chalcopyrite CdSiAs2 by r2SCAN+rVV10, quasi-harmonic to first order -> thermal expansion along c at 300 K by r2SCAN -0.1 10⁻⁶/K
TiVGaC (space group P63mc) by r2SCAN, quasi-harmonic to first order -> thermal expansion along c at 300 K by r2SCAN 5.2 10⁻⁶/K